Computed values

compound  symmetry  system  functional  remark  result
reaction Ru(C2H5)Cp(CO)2* + O* → Ru(C2H5)(CO)2* + cyclo[CH(O)CHCHCHCH]* on Ru(10-15)  -  -  harmonic transition-state theory on RPBE//rev-vdW-DF2  the saddle is only one stage's, and another may be higher; DFT didn't follow the whole path; the saddle is mainly another motion than the bond's breaking  log10 of the forward reaction rate per site in s⁻¹ at unit coverages and 200 °C -10.7; log10 of the forward reaction rate per site in s⁻¹ at unit coverages and 300 °C -6.6; log10 of the forward reaction rate per site in s⁻¹ at unit coverages and 400 °C -3.7; log₁₀(k_−1/s⁻¹), reverse step, per site with θ = 1 for each reacting adsorbate, T = 300 °C -12.2
clean TiN(100)  -  tricarbonyl(cycloheptatriene)molybdenum adsorbed on a full inhibitor layer of acetic acid (bound by AcOH → C2H3O2* + ½ H2; 5.6 per nm²), 1.78 nm² cell  transition-state theory on r²SCAN+rVV10  not checked against measurements; with estimated vibrations  Arrhenius Ea for molecular desorption at 250 °C 0.53 eV; base-10 logarithm of the Arrhenius A factor for non-dissociative desorption in s⁻¹ at 250 °C 17.9; 150 °C rate constant for desorption as the intact molecule, as log10(k/s⁻¹) 11.6; 250 °C rate constant for desorption as the intact molecule, as log10(k/s⁻¹) 12.8
amorphous 3:1:2 indium-gallium-zinc oxide  -  O atom (bonded to 1 In, 1 Ga and 1 Zn; 3.29 Å from the defect) at an O vacancy (charge 0; the missing O was bonded to 3 In; nearest metals In at 1.3 Å, In at 1.9 Å, In at 2.6 Å, In at 3.6 Å and Zn at 3.8 Å)  HSE06 on r²SCAN geometries  such values missed their lab check; a learned potential made the glass; the sign means little, as η is near 1  C_Q(¹⁷O) -3.42 MHz
gaseous YBr3  -  name: yttrium tribromide  binary-encounter-Bethe (BEB) theory on Hartree-Fock orbitals with an ωB97M-V threshold  not checked against measurements; Hartree-Fock's electronic state may differ from DFT's  ⟨σ_ion v⟩ for Maxwellian electrons at kT_e = 2 eV 4.3e-16 m³/s; ⟨σ_ion v⟩ for Maxwellian electrons at kT_e = 3 eV 3.9e-15 m³/s; ⟨σ_ion v⟩ for Maxwellian electrons at kT_e = 5 eV 2.6e-14 m³/s; ⟨σ_ion v⟩ for Maxwellian electrons at kT_e = 10 eV 1.3e-13 m³/s
clean (110) surface of tungsten  -  reaction Ru(EtCp)2 → C14H17Ru* + H* (by C-H scission; Ru(EtCp)2 = bis(ethylcyclopentadienyl)ruthenium) at a full inhibitor layer of butanal (bound by butanal → C4H7O* + ½ H2; 4.0 per nm²), 1.48 nm² cell, gas at 10 Pa  transition-state theory on r²SCAN+rVV10  not checked against measurements; with estimated vibrations  Arrhenius activation energy for reaction from the adsorbed state (250 °C) 1.82 eV; log10 of the first-order pre-exponential factor for reaction of the adsorbed species in s⁻¹ at 250 °C 12.6; base-10 logarithm of the unimolecular rate constant from the adsorbed state in s⁻¹ at 250 °C -4.9; common logarithm of the rate coefficient for the reverse process (per second) at 250 °C 5.2; log10 of the reaction probability per surface collision at 250 °C -17.7
clean C54-TiSi2(001)  -  surface Ti atom (bonded to 8 Si, and to As of the adsorbate; level with the adsorbate-free surface's top heavy atom) beside intact adsorbed AsH3, coverage 0.64 per nm²  RPBE ΔSCF on r²SCAN+rVV10 geometries  its lab check passed, but had no case like this; the thin slab distorts; the surface is metastable, as it has a lower form; at best metastable, as a reacted form is lower  ΔBE(Ti 2p3/2) vs. the substrate peak 0.35 eV
gas-phase conversion of GeH4 to GeH3SiH3 via silylation by SiH4 with release of H2  -  -  ωB97M-V//ωB97X-D3(BJ)  not checked against measurements  298 K activation enthalpy for the singlet channel measured from the separated-reactant asymptote 295.0 kJ mol⁻¹
sublimation Cu2(C5H10NSe2)4(s) → Cu2(C5H10NSe2)4(g) (C5H10NSe2 has SMILES CCN(CC)C(=[Se])[Se-])  -  molecular crystal, space group P21/c, 2 formula units per primitive cell  r²SCAN-D4//rev-vdW-DF2  the same calculation in rev-vdW-DF2 missed its lab check on differences between like compounds  static energy of sublimation ΔE_sub, phonons and molecular vibrations excluded 246.2 kJ mol⁻¹; ΔH_sub(298 K) estimated as ΔE_static − 2RT 241.3 kJ mol⁻¹; D4 dispersion contribution to the static sublimation energy 138.4 kJ mol⁻¹
two-atom system of uncharged Cl and Ru in free space  -  lowest electronic state found, relative to the separate atoms  scalar-relativistic CCSD(T)  not checked against measurements  interaction potential at an internuclear distance of 0.8 Å 291.6 eV; interaction potential at an internuclear distance of 0.9 Å 175.3 eV; interaction potential at an internuclear distance of 1 Å 106.6 eV; interaction potential at an internuclear distance of 1.1 Å 65.53 eV; interaction potential at an internuclear distance of 1.2 Å 40.70 eV; interaction potential at an internuclear distance of 1.3 Å 25.01 eV
borophosphosilicate glass with three B and two P to 14 Si (modelled as Si28B6P4O75)  -  reaction P-O + HF → P-F + H-O of one molecule with one P-O bond, at one 1.57 Å bond picked for a low transition state and for a low product, with the attacked P bonded to 4 O, and the leaving O to 1 P and 1 Si at an angle of 151° to the bond, in the product  r²SCAN+rVV10  the glass is a bond-switching model  Bader charge on the attacked P atom 3.78 e; net Bader charge on the departing O -1.50 e; Bader charge of the molecule-derived F -0.81 e; atoms-in-molecules (AIM) net charge of the transferred hydrogen 0.69 e
conversion of the ring species cyclo[CCCH2CHCHCHCHCH2]* to cyclo[CCCH2CHCHCHCHCH]* with release of H* onto Al/Ir-terminated IrAl(110)  -  -  rev-vdW-DF2  -  breaking C-H bond distance at the TS 1.53 Å; abs(ν_imag) at the TS, rigid slab 864 1/cm; net atomic Bader charges summed over the adsorbate in the transition state -1.20 e; ZPE correction to the forward barrier -0.19 eV
Mo(NH)F adsorbed on the Mo/N-terminated (001) surface of β-Mo2N  -  -  rev-vdW-DF2  -  net charge of the adsorbed species by Bader analysis -0.69 e; ΔΦ_ads at an area of 1.08 nm² per adsorbate -0.22 eV; harmonic ν_max of the adsorbate 3430 1/cm
CO2 adsorbed on Si-terminated tetragonal MoSi2(112) precovered with 12.1 O per nm²  -  1.24 nm² cell  optB88-vdW//rev-vdW-DF2  the same calculation in rev-vdW-DF2 missed its lab check on clean surfaces; the surface itself rearranges; the layer has a lower arrangement that the search missed; may include a further rebuilding of the surface; it binds differently on the clean surface  adsorption energy penalty vs. the clean surface (positive = weaker binding) 0.44 eV
amorphous 1:1:4 indium-gallium-zinc oxide  -  O atom (bonded to 2 In and 2 Zn at 1.98 to 2.31 Å), defect-free, quenched sample 3  HSE06 on r²SCAN geometries  such values missed their lab check; a learned potential made the glass  C_Q(¹⁷O) 2.43 MHz
bond-breaking step that turns adsorbed CH3CHNCH3 into adsorbed CH3CNCH3 plus hydrogen adatom on Al/Rh-terminated RhAl(110)  -  -  RPBE//rev-vdW-DF2  not checked against measurements  reaction energy with each species adsorbed separately -0.48 eV
the reaction Ni(iPr-dad)* → Ni* + iPr-dad* on Ni/Si-terminated NiSi(111)  -  iPr-dad: 1,4-diisopropyl-1,4-diazabutadiene  harmonic transition-state theory on RPBE//rev-vdW-DF2  the surface itself rearranges; the barrier may be too low, as DFT didn't follow the whole path; the barrier may be far too high, as the path may not begin at the reactant's lowest pose  log₁₀(k_−1/s⁻¹), reverse step, per site with θ = 1 for each reacting adsorbate, T = 300 °C 3.5
SrPd2Bi2  P4/nmm  r2SCAN structure  r²SCAN + Boltzmann transport with a constant relaxation time  this method missed its lab check on Hall coefficients for a constant mean free path; without dispersion, so weakly bound layers or chains may lie too far apart; a component's sign depends on the scattering that is assumed; so anisotropic that a polycrystal's value can lie far from the mean  ordinary RH (B ∥ a, B → 0, 295 K) 5.59 ×10⁻¹⁰ m³/C; low-field ordinary Hall coefficient RH at 295 K for B ∥ c -1.03 ×10⁻¹⁰ m³/C; direction-averaged initial slope dρ_H/dB of the ordinary Hall resistivity at 295 K (negative if electron-like) 3.39 ×10⁻¹⁰ m³/C
HF/a-HfO2 (coverage 5.0 nm⁻², clean starting surface)  -  1.20 nm² cell  r²SCAN+rVV10  a rebuilt layer, which a real surface needn't reach; one patch of a glass that a learned potential made  back-bond scission count per cell 3
wurtzite-type GaN with calcium substituted on 16.7% and hafnium on 16.7% of the cation sites  -  (0001) film at -2% biaxial strain, one quasi-random Ga32Ca8Hf8N48 cell  PBEsol  the same calculation in r2SCAN+rVV10 missed its lab check  ε∞ (E ⊥ c) 6.28; ε∞,∥ 6.48
amorphous InGaZnO4 with 6.9 OH per nm²  -  surface O atom (bonded to H and 2 Zn; accepting an H bond from O, donating an H bond to S; 0.7 Å below the adsorbate-free surface's top heavy atom) beside reacted H2S (split into SH (on Zn) and H (on O)), coverage 0.86 per nm²  r²SCAN on r²SCAN+rVV10 geometries  one small patch, and a learned potential made the glass; the surface is metastable, as it has a lower form; other products may be lower  initial-state Bader charge of O (no core hole) -1.34 e; final-state Bader charge of O, including the core-hole charge -0.86 e
amorphous In-Ga-Zn oxide (In:Ga:Zn = 10:1:1)  -  In atom (neighbours O at 2.08, 2.14, 2.26 and 2.26 Å; H at 1.76 Å; nearest metal In at 3.26 Å; 1.76 Å from the defect) at interstitial H (charge -1; as H on metal; nearest metals In at 1.8 Å, In at 2.1 Å, Ga at 2.9 Å, In at 3.6 Å and In at 3.7 Å)  LAK ΔSCF on r²SCAN geometries  not checked against measurements; a learned potential made the glass; usually not the lowest form at this charge; without the cell's charged background, about 0.2 eV higher per unit of positive charge  ΔBE(In 3d) relative to the In mean in the defect-free film 0.20 eV
gas-phase reaction Ti(nPr)(NMe2)3 → Ti(NMe2)3 + nPr  -  -  a collision-limit estimate on ωB97M-V//PBE0-D3(BJ)  not checked against measurements  log10 of an upper bound on the high-pressure rate constant in s⁻¹ at 200 °C -7.1; log10 of an upper bound on the high-pressure rate constant in s⁻¹ at 300 °C -2.4; log10 of an upper bound on the high-pressure rate constant in s⁻¹ at 400 °C 0.9
vacuum-separated Hf0.5Zr0.5O2 (110) slab containing 8 cation planes and constructed from the non-centrosymmetric orthorhombic structure (space group Pca2_1)  -  polar axis c, Hf and Zr in alternate planes, with 2 H2O taken up on each face per 37 Å² cell  one-shot HSE06 on r²SCAN+rVV10 orbitals and geometries  not checked against measurements  excess energy over the bulk monoclinic (P21/c) polymorph and free H2O molecules at 0 K 88.9 meV per cation; bulk energy difference ΔE, parent phase minus monoclinic (P21/c) phase 66.7 meV per cation
ZrAl  Cmcm  Zr-Al divacancy  r2SCAN  not checked against measurements; a lower path may exist; uses lower magnetic states in which it wasn't relaxed  pressure derivative of the migration enthalpy, ∂Hm/∂p, for hops along b 4.3 Å³; attempt frequency for hops along the b axis (Vineyard theory) 1.8 THz; magnitude of the imaginary frequency at the saddle point along b 1.7 THz
the gas-phase reaction SiBr4 → SiBr3 + Br  -  -  PBE0-D3(BJ)  -  ΔrH(298 K) 355.2 kJ mol⁻¹; entropy change of the reaction at 298 K and 1 bar 154 J/(mol K)
initially bare bixbyite In2O3(111), after adsorbing 1.7 HCl per nm²  -  removal of one surface atom as H2O(g), 1.78 nm² cell  rev-vdW-DF2//r²SCAN+rVV10  not checked against measurements; an upper bound  removal energy at the easiest site found, with any ligands taken from the surface 2.37 eV
silicon (Si)  -  C_i-Ge_Si pair, charge 0, Cs symmetry, local vibrational mode: the 2nd highest of 2, mainly a stretch of Si-C  RPBE at r²SCAN's lattice  -  harmonic vibrational frequency (64-site supercell, single k-point) 903 1/cm
aluminum nitride (AlN)  P63mc  ordered alloy with Ca substituting for 1 of 8 Al atoms, wurtzite structure, neutral Al7CaN8 cell of symmetry Cm, in tension along [0001], other stresses relaxed  PBEsol  the cell distorts with no load, and only one orientation of that was followed  Cauchy stress at 13% tensile strain 29.6 GPa; Cauchy stress at 13.8% tensile strain 29.3 GPa; Cauchy stress at 15% tensile strain 22.4 GPa
isolated K atom on substrate-free 1T-ZrS2 single layer with a cross-layer S vacancy pair on nearest-neighbour top and bottom sites  -  -  r²SCAN+rVV10  not checked against measurements; the empty opening is metastable  ΔE‡ for passage through the sheet, relative to the landing site 2.11 eV; Eb for penetration through the sheet, from the most stable site 2.47 eV
gas-phase ion-pair formation e⁻ + InMe2I → InMeI⁺ + CH3⁻ + e⁻  -  -  CCSD(T)//ωB97X-D3(BJ)  not checked against measurements  0 K thermochemical threshold energy 9.24 eV
Mg–Hf pair replacing two host Al atoms at the 180° domain wall lying in the (21-30) plane of wurtzite (P6_3mc) AlN  -  an IDB* with a kink every 2½ cells, whose step moves those kinks, charge 0, defect at (0.333, 0.667, 0) and (-0.667, -0.333, 0) of the non-polar parent's cell, one defect per 82 Å² of wall  PBEsol on r²SCAN+rVV10 geometries  not checked against measurements  binding energy between defect and domain wall, Eb > 0 for attraction 0.062 eV; absolute energy difference between the two domains 0.000 eV
a-In-Zn-O (cation ratio In:Zn = 1:5)  -  Zn atom (bonded to 4 O; 3.43 Å from the defect) at an O vacancy holding one H (charge -1; as H on metal; the missing O was bonded to 3 In; nearest metals In at 2.1 Å, In at 2.1 Å, In at 2.3 Å, In at 3.5 Å and Zn at 3.5 Å)  LAK on r²SCAN geometries  such values missed their lab check; a learned potential made the glass; it may ionize in a larger cell; metals trap two of the electrons, and in HSE06 such forms are almost never as stable as charge +1  ⁶⁷Zn C_Q 29.7 MHz